In3CrNb2Hf6 (Cmmm, No. 65) was studied in LDA (VWN) (remark: doubtful: it includes the strain energy of another functional's geometry), where its energy relative to the composition-weighted average of Hf2CrIn and Hf2NbIn in their P4/mmm forms equals 16.16 meV per atom.